First-principles data

Q: What does HSE06 hybrid DFT give for the H_i defect in α-Al2O3?
A: The H–O nearest-neighbour bond length for charge +1 is 1.00 Å and the H–Al nearest-neighbour bond length for charge -1 is 1.66 Å.

Q: What does r2SCAN meta-GGA give for interstitial H in cubic SrTiO3 [Pm-3m]?
A: The H–O nearest-neighbour bond length for charge +1 is 0.97 Å.

Task: estimate the DD-RSH-CAM result for the H_i defect in HfSiO4 [I4_1/amd].
Answer: H–O nearest-neighbour bond length for charge +1 0.98 Å and H–Si nearest-neighbour bond length for charge -1 1.60 Å

Task: estimate the DD-RSH-CAM result for the H_i defect in bixbyite In2O3.
Answer: H–O nearest-neighbour bond length for charge +1 0.98 Å